First-principles data

According to HSE06, V<sub>2</sub>Fe (P-3m1) has a density of states within about 0.2 eV of the Fermi level of 0.253 states/eV per atom, a shear modulus (Hill average) of 131.2 GPa, a Young's modulus (Hill average) of 334.8 GPa, an elastic constant C11 of 413.2 GPa, an elastic constant C12 of 153.4 GPa and an elastic constant C13 of 178.5 GPa. According to LDA, Ti<sub>2</sub>Au (I4/mmm) has a density of states within about 0.2 eV of the Fermi level of 0.545 states/eV per atom and a mean Fermi velocity of 3.476 10⁵ m/s. At the MS-PBEl level, LuSc<sub>2</sub>N (R-3m) shows a density of states within about 0.2 eV of the Fermi level of 1.252 states/eV per atom and a mean Fermi velocity of 1.675 10⁵ m/s. At the PBEsol level, ZrGa<sub>2</sub> (P6/mmm) (applied [0001]–[11-20] shear of +3%) shows a density of states within about 0.2 eV of the Fermi level of 0.189 states/eV per atom, an energy relative to the unstrained cell of 4.317 meV/atom and a shear stress of 2.664 GPa. At the WC level, YAu<sub>4</sub>In (Cmmm) shows a density of states within about 0.2 eV of the Fermi level of 0.346 states/eV per atom. At the r²SCAN level, TaNbCTe<sub>2</sub> (C2/m) shows a density of states within about 0.2 eV of the Fermi level of 0.219 states/eV per atom. At the HSE06 level, TiCuAl<sub>4</sub> (I4/mmm) shows a density of states within about 0.2 eV of the Fermi level of 0.706 states/eV per atom. At the HSE06 level, WMoCrC<sub>3</sub> (P-6) shows a density of states within about 0.2 eV of the Fermi level of 0.154 states/eV per atom.